According to PET-MAD-S 1.6 (machine-learned potential), Ba1 Pt2 Zn3 in P6/mmm has a bulk modulus of 91 GPa.

At the PET-OMat-S (machine-learned potential) level, H2 Pd1 Sr1 in R-3m shows a bulk modulus of 35 GPa.

According to LDA, Bi1 Sb7 in R3m has a bulk modulus of 44 GPa.

At the PBEsol level, Mg3Zn3S5Se in P3m1 shows a bulk modulus of 64 GPa.

According to HSE06, Au1 V5 in Cmmm has a bulk modulus of 205 GPa.

According to PBEsol, N3 Nb1 Ta1 V1 in P-6 has a bulk modulus of 304 GPa.

At the PBEsol level, Gd1 O4 Sr1 in Cm shows a bulk modulus of 77 GPa.

According to PET-OMat-S (machine-learned potential), Ca2 O3 Zn1 in Cmc21 has a bulk modulus of 90 GPa.

At the PBEsol level, H3 Na2 Rb1 in Immm shows a bulk modulus of 18 GPa.

According to HSEsol+SOC, Nb1 O8 Ta1 Y2 in P2 has a bulk modulus of 169 GPa.

At the LDA level, ScFe2In in Fm-3m (remark: doubtful) shows a bulk modulus of 157 GPa.

According to PBEsol, Ba1 Ca1 Cu1 in I4mm has a bulk modulus of 22 GPa.

According to PBEsol, Fr1 S2 Sc1 in P63/mmc has a bulk modulus of 51 GPa.

According to PBEsol, HgMg4STe4 in R3m has a bulk modulus of 40 GPa.

According to HISS, Ga1 Ir2 La1 Ti1 in I-4m2 has a bulk modulus of 151 GPa.

At the PBEsol level, La1 Na1 S1 Se1 in R3m shows a bulk modulus of 39 GPa.

At the HSE06 level, NbIrCo2 in P4/mmm shows a bulk modulus of 291 GPa.

According to PBEsol, Mg3 Sc1 Y2 in P4/mmm has a bulk modulus of 46 GPa.

According to PET-MAD-S 1.6 (machine-learned potential), PbMg2ZnSeTe3 in Amm2 has a bulk modulus of 42 GPa.

According to MACE-MPA-0 (machine-learned potential), Au1 In1 Sn1 in R-3m has a bulk modulus of 60 GPa.

At the PBEsol level, Ni1 Si2 V2 in P4/mbm shows a bulk modulus of 199 GPa.

According to PET-OMat-S (machine-learned potential), Ta4CuAg2 in Cmmm has a bulk modulus of 172 GPa.

According to MACE-MPA-0 (machine-learned potential), Sb1 Te1 Zn2 in Amm2 has a bulk modulus of 35 GPa.

According to PBEsol, Al1 Hg3 La3 Mg2 Y3 in Imm2 has a bulk modulus of 54 GPa.